First-principles data

We ran r²SCAN+rVV10 on TlLiRbSe2 in No. 12 and found that its mean Bader basin volume (Rb) is 30.6 Å³, its mean Bader basin volume (Li) is 4.2 Å³, its mean Bader basin volume (Tl) is 30.6 Å³ and its mean Bader basin volume (Se) is 43.0 Å³.
When ThBa2I8 in No. 12 is calculated with r²SCAN+rVV10, the mean Bader basin volume (Ba) is 29.4 Å³, the mean Bader basin volume (Th) is 22.9 Å³ and the mean Bader basin volume (I) is 52.7 Å³.
We ran r²SCAN+U on Pu3AgK4O12 in No. 12 and found that its mean Bader basin volume (K) is 18.6 Å³, its mean Bader basin volume (Ag) is 17.9 Å³, its mean Bader basin volume (Pu) is 13.5 Å³ and its mean Bader basin volume (O) is 14.9 Å³.
When Al6AuSr2Si4 in No. 166 is calculated with r2SCAN, the mean Bader basin volume (Sr) is 19.7 Å³, the mean Bader basin volume (Au) is 38.4 Å³, the mean Bader basin volume (Al) is 8.5 Å³ and the mean Bader basin volume (Si) is 38.0 Å³.
We ran r²SCAN+rVV10 on Rb2CePaSe4 in P2/m and found that its mean Bader basin volume (Rb) is 28.6 Å³, its mean Bader basin volume (Ce) is 22.0 Å³, its mean Bader basin volume (Pa) is 23.3 Å³ and its mean Bader basin volume (Se) is 38.6 Å³.
We ran r²SCAN+U on CaMnS2O8 in No. 12 and found that its mean Bader basin volume (Ca) is 12.4 Å³, its mean Bader basin volume (Mn) is 10.1 Å³, its mean Bader basin volume (S) is 3.5 Å³ and its mean Bader basin volume (O) is 15.5 Å³.
We ran r²SCAN+U on FeMn13Si2O22 in No. 164 and found that its mean Bader basin volume (Mn) is 9.6 Å³, its mean Bader basin volume (Fe) is 8.5 Å³, its mean Bader basin volume (Si) is 2.8 Å³ and its mean Bader basin volume (O) is 13.1 Å³.
We ran r2SCAN on Al3Ti8 in No. 12 and found that its mean Bader basin volume (Ti) is 14.9 Å³ and its mean Bader basin volume (Al) is 21.6 Å³.
When PuS2Br2 in No. 12 is calculated with r²SCAN+rVV10, the mean Bader basin volume (Pu) is 18.5 Å³, the mean Bader basin volume (S) is 27.6 Å³ and the mean Bader basin volume (Br) is 35.5 Å³.
We ran r2SCAN on CuGe2SiAs4 in No. 42 and found that its mean Bader basin volume (Cu) is 15.9 Å³, its mean Bader basin volume (Ge) is 20.1 Å³, its mean Bader basin volume (Si) is 14.9 Å³ and its mean Bader basin volume (As) is 26.3 Å³.
When PbAl2SiO6 in C2/c is calculated with r2SCAN, the mean Bader basin volume (Pb) is 22.4 Å³, the mean Bader basin volume (Al) is 3.6 Å³, the mean Bader basin volume (Si) is 2.7 Å³ and the mean Bader basin volume (O) is 17.4 Å³.
We ran r2SCAN on Cu2PtPd9 in No. 123 and found that its mean Bader basin volume (Pd) is 14.9 Å³, its mean Bader basin volume (Pt) is 16.8 Å³ and its mean Bader basin volume (Cu) is 11.2 Å³.
When LiFe2Cl6 in C2 is calculated with r²SCAN+U+rVV10, the mean Bader basin volume (Li) is 3.7 Å³, the mean Bader basin volume (Fe) is 12.4 Å³ and the mean Bader basin volume (Cl) is 30.7 Å³.
When NbRb3Br6 in No. 14 is calculated with r²SCAN+rVV10, the mean Bader basin volume (Rb) is 29.0 Å³, the mean Bader basin volume (Nb) is 15.3 Å³ and the mean Bader basin volume (Br) is 41.9 Å³.
When RbNaPdSb2 in Cmcm is calculated with r²SCAN+rVV10, the mean Bader basin volume (Rb) is 31.9 Å³, the mean Bader basin volume (Na) is 10.5 Å³, the mean Bader basin volume (Pd) is 23.2 Å³ and the mean Bader basin volume (Sb) is 42.1 Å³.
We ran r2SCAN on Al2Ga3Ca3 in No. 63 and found that its mean Bader basin volume (Ca) is 15.2 Å³, its mean Bader basin volume (Ga) is 32.8 Å³ and its mean Bader basin volume (Al) is 18.7 Å³.
We ran r²SCAN+U on CaNiPdO4 in Imma and found that its mean Bader basin volume (Ca) is 13.3 Å³, its mean Bader basin volume (Ni) is 9.5 Å³, its mean Bader basin volume (Pd) is 11.3 Å³ and its mean Bader basin volume (O) is 12.9 Å³.
When Al3Be8Tc in No. 156 is calculated with r2SCAN, the mean Bader basin volume (Tc) is 30.6 Å³, the mean Bader basin volume (Be) is 5.8 Å³ and the mean Bader basin volume (Al) is 9.4 Å³.
We ran r²SCAN+rVV10 on KYMgBr6 in P-31c and found that its mean Bader basin volume (K) is 22.0 Å³, its mean Bader basin volume (Y) is 14.7 Å³, its mean Bader basin volume (Mg) is 6.0 Å³ and its mean Bader basin volume (Br) is 41.9 Å³.
We ran r2SCAN on GaPt5Zr in No. 123 and found that its mean Bader basin volume (Zr) is 11.3 Å³, its mean Bader basin volume (Pt) is 18.6 Å³ and its mean Bader basin volume (Ga) is 10.2 Å³.
We ran r²SCAN+rVV10 on VCe2Na3Se6 in No. 12 and found that its mean Bader basin volume (Na) is 9.5 Å³, its mean Bader basin volume (Ce) is 20.0 Å³, its mean Bader basin volume (V) is 12.7 Å³ and its mean Bader basin volume (Se) is 36.1 Å³.
We ran r2SCAN on AlMgSr in No. 44 and found that its mean Bader basin volume (Sr) is 22.4 Å³, its mean Bader basin volume (Mg) is 16.1 Å³ and its mean Bader basin volume (Al) is 47.6 Å³.
When URb2B2O7 in No. 15 is calculated with r2SCAN, the mean Bader basin volume (Rb) is 26.1 Å³, the mean Bader basin volume (U) is 14.7 Å³, the mean Bader basin volume (B) is 1.8 Å³ and the mean Bader basin volume (O) is 17.3 Å³.
When BaNiSb2 in Cmcm is calculated with r²SCAN+rVV10, the mean Bader basin volume (Ba) is 26.4 Å³, the mean Bader basin volume (Ni) is 15.9 Å³ and the mean Bader basin volume (Sb) is 30.7 Å³.